First-principles data

Al on W's site in a stack of monoclinic HfO2(010) between W(110) electrodes with 5.6 more O per nm², interface 1, electrode-side interfacial plane, coordination 1 O + 10 W, 9.4×10^13 cm^-2
functional: r2SCAN
remark: one site in one model; not checked against measurements
formation energy at the electrode's Fermi level (against fcc Al and bcc W): -0.85 eV

Ti-for-Hf substitution in a monoclinic HfO2(010) stack with TiN(001) electrodes on both sides and 3.7 extra O per nm², in m-HfO2, 3.2 Å from the outermost atomic plane of the electrode at interface 1, coordinated by 6 O, 9.4×10¹³ cm⁻²
functional: LAK
remark: one site in one model; not checked against measurements
formation energy at the electrode's Fermi level (against hcp Ti and hcp Hf): 1.16 eV

V_O defect in the Ti3AlC(001)–m-HfO2(001)–Ti3AlC(001) sandwich, site coordinated to 2 Hf and 1 Ti, 2.0 Å from the electrode's surface plane at interface 1, 7.5×10¹³ cm⁻²
functional: PBEsol
remark: one site in one model; not checked against measurements
formation energy at the Fermi energy of the electrode, using the O2 molecule as the chemical potential reference: 5.26 eV
scavenging energy for moving this site's O to an interstitial site inside the electrode (negative = favourable): 1.10 eV
O scavenging energy, site to pre-existing electrode C vacancy (negative if favorable): -0.40 eV
energy to move O from this site to the nearer interface (negative if favorable): -0.04 eV

V_O defect in the TaN(001)–m-HfO2(001)–TaN(001) sandwich, in m-HfO2, 7.6 Å from the outermost atomic plane of the electrode at interface 1, coordinated by 3 Hf, 7.5×10¹³ cm⁻²
functional: r2SCAN
remark: one site in one model; not checked against measurements
formation energy at the Fermi energy of the electrode, using the O2 molecule as the chemical potential reference: 6.79 eV
scavenging energy for moving this site's O to an interstitial site inside the electrode (negative = favourable): 4.49 eV
O scavenging energy, site to pre-existing electrode N vacancy (negative if favorable): 4.08 eV
energy to move O from this site to the nearer interface (negative if favorable): 0.43 eV

C substituting for O in an orthorhombic Hf0.5Zr0.5O2 stack between TiN(111) electrodes with 5.6 nm⁻² excess O, site coordinated to 3 Ti and 1 Zr, 1.4 Å from the electrode's surface plane at interface 2, 6.3×10¹³ cm⁻²
functional: HSE06
remark: one site in one model; run without spin; not checked against measurements
defect formation energy (DFE) at the electrode's EF, w.r.t. C(graphite) and molecular O2: 4.08 eV

La on Zr's site in a stack of monoclinic ZrO2(010) between TiN(001) electrodes with 5.5 more O per nm², 5.9 Å from the electrode's outer plane at interface 1, in the monoclinic ZrO2, at a site bonded to 7 O, 9.2×10¹³ per cm²
functional: LAK
remark: one site in one model; not checked against measurements
formation energy for an electron chemical potential equal to the electrode Fermi level, using double-hcp La and hcp Zr as elemental references: 1.51 eV

interstitial H in a stack of a-SiO2 between Mo(110) electrodes, O-enriched by 1.8 per nm², distance 4.9 Å to the electrode's outermost atomic plane, interface 1, in the a-SiO2 layer, 8.9×10¹³ cm⁻²
functional: r2SCAN
remark: one site in one model; includes a wider rearrangement of the stack; only one void was searched; not checked against measurements
formation energy at the Fermi energy of the electrode, using the H2 molecule as the chemical potential reference: -1.31 eV

oxygen vacancy defect in an amorphous HfO2 capacitor with top and bottom Ru(0001) electrodes, in the a-HfO2 dielectric, 5.2 Å from the terminating plane of the electrode at interface 2, first shell of 3 Hf, density per area 10.5×10¹³ cm⁻²
functional: HSE06
remark: one site in one model; includes a wider rearrangement of the stack; a lone defect's would differ; run without spin; not checked against measurements
formation energy at the Fermi energy of the electrode, using the O2 molecule as the chemical potential reference: 3.74 eV
scavenging energy for moving this site's O to an interstitial site inside the electrode (negative = favourable): 4.81 eV
energy to move O from this site to the nearer interface (negative if favorable): 0.69 eV